Calculations on BaFMgSb (No. 129) with HSE06 yield a calculated bandgap of 1.75 eV.

With HSE06, we obtain for Br4N2SrZr2 (No. 11) a calculated bandgap of 2.76 eV.

Calculations on Fe3Rh (Fm-3m) with GGA-PBE yield a calculated bandgap of 0.00 eV.

With r²SCAN+rVV10, we obtain for CuF5Na4 (No. 166) a calculated bandgap of 2.55 eV.

With DD-r²SCANH with spin-orbit coupling, we obtain for Lu3TaO7 (C2221) a calculated bandgap of 5.91 eV.

Calculations on caesium hexafluorophosphate (No. 166) with GW (G0W0 from r²SCAN) yield a calculated bandgap of 13.05 eV.

With HSE06, we obtain for CdH6IrLi (No. 216) a calculated bandgap of 4.43 eV.

Calculations on AsCs2K (No. 194) with HSE06 yield a calculated bandgap of 0.68 eV.

Calculations on AgNaSe (No. 129) with HSEsol yield a calculated bandgap of 0.85 eV.

With HSE06, we obtain for STeZr (No. 156) a calculated bandgap of 0.33 eV.

With r²SCAN, we obtain for Cd2CuScTe4 (No. 160) a calculated bandgap of 0.59 eV.

Calculations on Al4C4Mg (No. 166) with HSE06 yield a calculated bandgap of 2.05 eV.